Computed values

## V2CdCl6 in C2/m, free-standing 2D crystal, 2 layers
HSE06 results
remark: not the ground state
electron affinity: 3.0 eV

## CaSn2Te3 in P-3m1, (11-20) surface, 6.7 Å film
HISS results
electron affinity: 4.0 eV